{"compound": "reaction AlCpI2* → AlCpI* + I* on Al-terminated Ni2Al3(10-11)", "method": "optB88-vdW//rev-vdW-DF2", "remark": "this method puts whole depositions too far uphill; an adsorbate's ring lies on the surface, and has nearly left its metal", "ΔE_r (each adsorbed species calculated separately) [eV]": -0.26}
{"compound": "Ti5Si3 (pentatitanium trisilicide)", "space_group": "No. 193", "system": "V_Ti–F complex, the lowest of the inequivalent Ti sites, F next to 5 Ti, including the vacancy's formation, F taken from HF with release of H2, removed Ti referred to the pure element", "method": "PBEsol on rescaled r²SCAN geometries", "remark": "not checked against measurements; a site further from the vacancy may bind it more", "E_sol (no ZPE) [eV]": 1.94, "ZPE-corrected solution energy (ZPE from r2SCAN) [eV]": 1.88}
{"compound": "amorphous InGaO_x (In/Ga = 1/2)", "system": "O atom (bonded to 1 In and 2 Ga at 1.83 to 2.14 Å) (the higher in coupling of 2 such), defect-free, quenched sample 8", "method": "r²SCAN with semicore states", "remark": "such values missed their lab check; a learned potential made the glass", "C_Q(¹⁷O) [MHz]": 5.84}
{"compound": "surface-hydroxylated bixbyite-structured In2O3(111) bearing 3.4 bridge-bonded OH per nm²", "system": "C atom (in C12H33HfN4; bonded to 3 H and C; one of 4 alike) of reacted Hf(NEtMe)4 (turned into C12H33HfN4 (with H from the slab, on O)), coverage 0.56 per nm²", "method": "PBEsol ΔSCF on r²SCAN+rVV10 geometries", "remark": "not checked against measurements; other products may be lower", "ΔBE(C 1s) vs. C bonded to 3 H and 1 C in Hf(NEtMe)4(g) [eV]": -0.72}
{"compound": "wurtzite Al0.86B0.14N(0001) capacitor with Ti(0001) electrodes under short-circuit boundary conditions", "system": "8 cation planes thick, ordered alloy with zigzag chains of the rarer cation, hcp Ti strained to fit the film, single domain", "method": "LDA on r²SCAN+rVV10 geometries", "remark": "the same calculation in HSE06 missed its lab check; an electrode reconstructed; an interface reacted", "φ_Bn at the interface where P points from the electrode into the film [eV]": 1.35, "φ_Bn at the interface where P points from the film into the electrode [eV]": 1.37, "hole barrier Φ_h at the interface with negative bound polarization charge [eV]": 2.79, "hole Schottky barrier height with polarization pointing toward the interface [eV]": 2.78}
{"compound": "overall reaction TiCl4(g) + 3 SiH3CH3(g) = TiSi(s) + 2 SiCl2(g) + 3 H2(g) + 3 CH4(g)", "method": "r²SCAN+rVV10//rev-vdW-DF2", "remark": "this method missed its lab check, putting depositions too far uphill", "electronic energy change of the reaction, ΔE [eV]": 2.61, "Gibbs free energy of reaction at 200 °C and 1 bar partial pressure of each gas [eV]": 0.36, "Gibbs free energy of reaction at 300 °C and 1 bar partial pressure of each gas [eV]": -0.10, "Gibbs free energy of reaction at 400 °C and 1 bar partial pressure of each gas [eV]": -0.56}
{"compound": "Al(CH3CH(CH2)CH3)3 adsorbed on Al-terminated RuAl(100) precovered with 14.9 Al per nm²", "system": "1.61 nm² cell", "method": "rev-vdW-DF2", "remark": "this method missed its lab check on clean surfaces; an adsorbed state may be short-lived; the layer is metastable; the clean surface was searched harder than the layer; it binds differently on the clean surface", "adsorption energy difference from the bare surface (positive if weaker) [eV]": 0.49}
{"compound": "CH3CCHCCH3* → CH3CCHCCH2* + H* on θ-CuAl2(101) (Al/Cu-terminated)", "method": "harmonic transition-state theory on optB88-vdW//rev-vdW-DF2", "remark": "the same calculation in rev-vdW-DF2 missed its lab check on barriers", "lg(k_rev/s⁻¹) at 300 °C, site-normalised, unit coverages": 5.4}